1. orthorhombic ordered Sn<sub>0.1</sub>Si<sub>0.9</sub>(031) slab (#44): r2SCAN (remark: may be polar) E<sub>surf</sub> 1.45 J/m2
2. monoclinic CrAg<sub>3</sub>F<sub>6</sub> (#15): r2SCAN (remark: the magnetic order is undecided) largest atomic magnetic moment 2.40 μ_B, net magnetization 0.26 T, energy of the lowest non-ferromagnetic order relative to the ferromagnetic state 0.0 meV per magnetic atom
3. ZnHfZrN3 (Cm), neutral Zn vacancy: r2SCAN vacancy-induced change in total magnetic moment 0.00 μ_B
4. trigonal B<sub>3</sub>C<sub>2</sub>N<sub>5</sub> (#156): HSE06 calculated energy band gap 1.12 eV
5. triclinic AuAg<sub>15</sub>B<sub>16</sub>O<sub>32</sub> (#1): r2SCANh magnetization M 0.00 μB/atom
6. orthorhombic FeW<sub>2</sub>B<sub>2</sub> (#71): r2SCAN ΔE<sub>f</sub> -0.36 eV atom⁻¹
7. Y5Rh3 (P4/mmm): r2SCAN calculated energy band gap 0.00 eV
8. orthorhombic ordered In<sub>0.5</sub>Ga<sub>0.5</sub>As (#29): HSE06 calculated energy band gap 0.86 eV; vs expt.: In0.5Ga0.5As (alloy, F-43m): band gap 0.75 eV
9. trigonal CuTi<sub>24</sub>Hf<sub>8</sub>C<sub>20</sub>S<sub>16</sub> (#164): r2SCAN mass density 6.22 g cm⁻³, formation energy with respect to competing phases 70 meV/atom, cohesive energy 6.59 eV atom⁻¹, D(E<sub>F</sub>) 0.30 per eV per atom
10. orthorhombic Ba<sub>2</sub>O<sub>3</sub> (#60): r2SCAN ΔE<sub>f</sub> -2.27 eV atom⁻¹
11. Ti3Ga2B4 (P-6m2), (0001) surface: PBEsol E<sub>surf</sub> 0.89 J/m2
12. monoclinic Rh<sub>3</sub>LiO<sub>6</sub> (#12): SCAN ΔE<sub>f</sub> -1.11 eV atom⁻¹
13. trigonal Ni<sub>23</sub>Y<sub>6</sub> (#156): r2SCAN atomic volume 14.1 Å³/atom
14. rhombohedral Nb<sub>2</sub>Zr<sub>4</sub>Sc<sub>4</sub>KC<sub>9</sub>F<sub>2</sub> (#160): r2SCAN+rVV10 ΔE<sub>f</sub> -1.26 eV atom⁻¹
15. Ba6Zn6ZrS14 (I4/mcm), (211) surface: r2SCAN (remark: perhaps lowered by a distortion) E<sub>surf</sub> 0.59 J/m2
16. tetragonal CdCuAgSiSe<sub>4</sub> (#82): r2SCAN formation energy with respect to competing phases 0 meV/atom, cohesive energy 3.29 eV atom⁻¹
17. orthorhombic NaBC (#64): HSE06 calculated min. direct gap 1.75 eV
18. orthorhombic In<sub>2</sub>NiLu(010) slab (#63), spin-paired calculation: r2SCAN work function φ 3.44 eV
19. Ba12Mg2ZrAs8Te4 (P2): r2SCAN+rVV10 calculated min. direct gap 0.96 eV
20. tetragonal SnIr<sub>2</sub>Si<sub>2</sub> (#139): r2SCAN+rVV10 rigidity modulus 73 GPa, Young modulus 191 GPa
21. GaCrO3 (R-3): HSE06 atomic volume 9.6 Å³/atom
22. monoclinic AlLiSiTe<sub>2</sub>Se<sub>2</sub>(031) slab (#5): r2SCAN+rVV10 E<sub>surf</sub> 0.54 J/m2
23. orthorhombic Zr<sub>2</sub>MgN<sub>3</sub> (#62), dilute limit of Cu doping: r2SCAN ΔH<sub>sol</sub>(Cu) 1.65 eV, copper solution energy E<sub>sol</sub> at saturation 1.65 eV, Cu impurity relaxation volume Ω<sub>rel</sub> 1.1 Å3, heat of solution at saturation minus that from the element 0.00 eV
24. orthorhombic PtFe<sub>2</sub>Ca (#63): r2SCAN largest atomic magnetic moment 3.05 μ_B, net magnetization 0.00 T, magnitude of the spin polarization at the Fermi level 0.00 %, energy of the lowest non-ferromagnetic order relative to the ferromagnetic state -5 meV per magnetic atom
25. tetragonal Ni<sub>2</sub>B(111) slab (#140), spin-paired calculation: r2SCAN E<sub>surf</sub> 2.59 J/m2
26. Lu2O2(CO3) (Cmcm): r2SCAN mass density 7.98 g cm⁻³, formation energy with respect to competing phases -6 meV/atom, cohesive energy 6.81 eV atom⁻¹
27. monoclinic Fe<sub>2</sub>MgO<sub>4</sub> (#13): r2SCAN mass density 4.57 g cm⁻³, formation energy with respect to competing phases -22 meV/atom, cohesive energy 5.28 eV atom⁻¹; vs expt.: Fe2MgO4 (spinel, Fd-3m): density 4.547 g/cm³ (X-ray)
28. rhombohedral LiMg<sub>10</sub>O<sub>10</sub>HF<sub>2</sub> (#166): r2SCAN+rVV10, averaged at 300 K direction-averaged hole mass 4.78 m0
29. monoclinic Be<sub>2</sub>MgTe<sub>3</sub> (#9): HSEsol ΔE<sub>f</sub> -0.63 eV atom⁻¹
30. hexagonal MoZrC<sub>2</sub>(10-10) slab (#194): r2SCAN E<sub>surf</sub> 2.81 J/m2
31. hexagonal GaHf<sub>3</sub>C<sub>2</sub> (#194): r2SCAN atomic volume 15.0 Å³/atom
32. Na2Se2 (P63/mmc), (0001) surface: r2SCAN+rVV10 E<sub>surf</sub> 0.46 J/m2